At the r2SCAN level, Au-197 Mossbauer data on Nb₂AuC (No. 160) shows a quadrupole splitting (Au) of -3.72 mm/s, a field gradient Vzz (Au) of -35.0 ×10²¹ V/m² and a field gradient's asymmetry (Au) of 0.00.

At the r²SCAN + spin-orbit coupling level, NiPt₈Au₂ (No. 12) shows a magnetic anisotropy constant of 0.38 MJ/m³ and a magnetic anisotropy energy of 0.40 meV per magnetic atom.

At the r²SCAN+rVV10 level, Sm₆IrBr₁₀ (No. 2) shows a net moment without 4f moments of 0.00 μB per formula unit.

At the r2SCAN level, Ir-193 Mossbauer data on Ba₂AcIrO₆ (No. 12) shows a quadrupole splitting (Ir) of 3.95 mm/s, a field gradient Vzz (Ir) of 25.6 ×10²¹ V/m² and a field gradient's asymmetry (Ir) of 0.03.

At the r²SCAN + spin-orbit coupling level, CaRuO₄ (No. 141) shows a magnetic anisotropy constant of 0.43 MJ/m³ and a magnetic anisotropy energy of 0.24 meV per magnetic atom.

According to HSE06 + spin-orbit coupling, BaLaAuSe₂S (No. 63) has a undoped Seebeck coefficient (a, 900 K) of -329 μV/K, a undoped Seebeck coefficient (b, 900 K) of 5 μV/K and a undoped Seebeck coefficient (c, 900 K) of -290 μV/K.

At the r2SCAN level, Co₃AuAl₄ (No. 123) shows a field gradient Vzz (Au) of 5.63 ×10²¹ V/m², a field gradient's asymmetry (Au) of 0.00, a quadrupole coupling size (Au) of 74.4 MHz and a highest NQR line (Au) of 37.2 MHz.

According to r²SCAN + spin-orbit coupling, FeCo4 (I4/m) has an orbital moments (spins along c, Fe) of 0.051 μB and an orbital moments (spins along a, Fe) of 0.052 μB.

At the r²SCAN+rVV10 with HSE06 band edges level, substitutional zirconium on the praseodymium site in PrErH₂Cl₄ (No. 187) shows a unpaired electrons outside 4f shells (charge -1) of 2.

At the r²SCAN + spin-orbit coupling level, Fe₂TiO₅ (No. 63) shows a magnetic anisotropy constant of 0.25 MJ/m³ and a magnetic anisotropy energy of 0.073 meV per magnetic atom.

According to r2SCAN, Hf₄AuAlN₂ (No. 187) has a field gradient Vzz (Au) of -53.4 ×10²¹ V/m², a field gradient's asymmetry (Au) of 0.00, a quadrupole coupling size (Au) of 707 MHz and a highest NQR line (Au) of 353 MHz.

At the r2SCAN level, CaScAgAu (No. 99) shows a field gradient Vzz (Au) of -8.48 ×10²¹ V/m² and a field gradient's asymmetry (Au) of 0.00.